Computed values

| compound | space group | functional | unit-cell edge length a [angstrom] | cell parameter along the c axis [angstrom] |
|---|---|---|---|---|
| MnZrO$_{3}$ | R3c, no. 161 | DFT-r2SCAN | 5.391 | 14.45 |